| Formula | Symmetry | System | Theory | Theoretical bandgap energy [eV] | experimental value |
|---|---|---|---|---|---|
| Bi$_{2}$PCl$_{2}$I | - | free-standing 2D crystal | revPBE+D3(BJ) | 1.24 | - |
| Mg$_{6}$Zn$_{2}$CN | P4/mmm, no. 123 | under biaxial strain of +1.6% in the (100) plane, other dimensions fixed | DFT (PBE) | 0.00 | - |
| RhNiAl$_{2}$ | C2/m, no. 12 | - | DFT (r2SCAN) | 0.00 | - |
| wurtzite gallium arsenide | - | - | PBE+D4 | 0.48 | GaAs (phase not stated): band gap = 1.4 eV (cesiated surface) |
| NiMgZn$_{2}$ | P4/mmm, no. 123 | - | DFT (PBE) | 0.00 | - |
| AlB3Sb4 | Imm2 | - | vdW-DF-cx | 0.00 | - |
| Sr$_{3}$O$_{2}$Te | P-3m1, no. 164 | - | GW (G₀W₀@LDA) | 0.98 | - |
| aluminum iodide | - | free-standing 2D crystal, biaxial in-plane strain ε = +2% | DFT (r2SCAN) | 2.97 | - |